DFT results

rev-vdW-DF2 run on H2O* on O-precovered Ru(10-15), 8.9 O nm⁻², supercell area of 1.35 nm² (remark: the layer rearranges into a higher form than its reference, and a lower one may exist; the search may have missed a lower arrangement of the layer) finished: shortest bond from adsorbate O to surface Ru = 2.17 Å, longest O-H bond length within the adsorbate = 1.00 Å